DFT results

crystal; symmetry; case; theory; remark; result
germanium; -; -; HSE06 (partly with r2SCAN force constants) + 3- and 4-phonon and isotope scattering; not checked against measurements; "⟨τ_ph⁻¹⟩ (0.5 THz, 300 K) 0.58 ns⁻¹; ⟨τ_ph⁻¹⟩ (1 THz, 300 K) 2.8 ns⁻¹; ⟨τ_ph⁻¹⟩ (1.5 THz, 300 K) 8.1 ns⁻¹; ⟨τ_ph⁻¹⟩ (2 THz, 300 K) 18 ns⁻¹; ⟨τ_ph⁻¹⟩ (3 THz, 300 K) 58 ns⁻¹; ⟨τ_ph⁻¹⟩ (4 THz, 300 K) 52 ns⁻¹"
Al(EtCp) adsorbed on Al/Ni-terminated NiAl(110); -; -; r2SCAN+rVV10//rev-vdW-DF2; the same calculation in rev-vdW-DF2 missed its lab check; "adsorption energy (negative values indicate binding) -3.07 eV; formation energy, ΔE_form, using solid Al, CH4 gas and H2 gas as references 5.98 eV"
aluminum arsenide; -; point defect Mg_i; r2SCAN with HSE06 band edges; "a lower state may be missing; the guest may have taken a host atom's site"; "zero-phonon transition energy for hole capture by the q = 0 defect 1.44 eV; lattice reorganization energy λ (h⁺ capture, initial q = 0) 0.40 eV; photoluminescence linewidth at 300 K for recombination of a valence-band hole with the defect in charge state 0 0.35 eV"
bare Cu(111); -; "reaction [CH3O3S]* + HfCp(NMe2)3 → NMe2* + [CH3O3S]Hf(C5H5)(NMe2)2* (HfCp(NMe2)3 = (cyclopentadienyl)tris(dimethylamido)hafnium) at a full inhibitor layer of methanesulfonic acid (bound by MeSO3H → CH3SO3* + ½ H2; 5.4 per nm²), less one molecule per cell,, 1.48 nm² cell, gas at 10 Pa"; transition-state theory on rev-vdW-DF2//r2SCAN+rVV10; "not checked against measurements; an unconfirmed saddle; the product can fall back, so it assumes a further step that takes 1 s; the reference layer relaxed to a lower form; with estimated vibrations"; "log10 of the net rate per site in s⁻¹ at 150 °C, for this reaction in the absence of competing ones -14.6; log10 of the net rate per site in s⁻¹ at 250 °C, for this reaction in the absence of competing ones -12.5; log10 of the net rate per site in s⁻¹ at 350 °C, for this reaction in the absence of competing ones -12.5"
a-InGaZnO4 (cooling rate 3 K/ps); -; "Zn atom (bonded to 5 O; 3.44 Å from the defect) at an O vacancy holding one H (charge +1; as H on metal; the missing O was bonded to 2 In and 1 Ga; nearest metals Ga at 1.9 Å, In at 2.0 Å, In at 2.4 Å, Ga at 3.3 Å and Zn at 3.4 Å)"; HSE06 on r2SCAN geometries; "such values missed their lab check; a learned potential made the glass"; zinc-67 quadrupolar coupling C_Q -22.0 MHz
gaseous SeCl(NH2); -; name: amidochloroselenium; ωB97X-D3(BJ); -; "R_Se–Cl 2.190 Å; R_Se–N 1.786 Å; Cl–Se–N angle 104 °"
cubic indium(III) oxide; -; point defect H_i, charge +1, atom: In with 6 O at 2.08 to 2.68 Å, 3.7 Å from the defect; r2SCAN ΔSCF; such values missed their lab check, which had only other elements; "In 3d core-level shift relative to the same site in the perfect crystal 0.64 eV; In 3d XPS chemical shift vs. the mean of all indium sites in the defect-free crystal 0.65 eV; initial-state In 3d binding-energy shift with respect to the corresponding site in the pristine crystal 0.65 eV; final-state contribution to the In 3d core-level shift relative to the same site in the perfect crystal -0.01 eV"
zirconium silicate; I41/amd; point defect H_i, lowest formation energy configuration for each q; DD-r2SCAN; not checked against measurements; "ΔV_rel (q = +1, E_F = E_V) 1.9 Å³; relaxation volume for q = +1, E_F at the CBM 6.2 Å³; dE_f/dε_∥ ((001) biaxial strain, tension positive, charge state +1, E_F = E_VBM) -43 meV/%; lowest slope of formation energy vs. tensile strain among defect orientations, uniaxial stress along [100], charge +1, Fermi level at the valence band maximum -53 meV/%; strain coefficient of the formation energy (tension positive) for uniaxial loading along [100] with free lateral relaxation, most positive over orientations, charge +1, Fermi level at E_V 12 meV/%"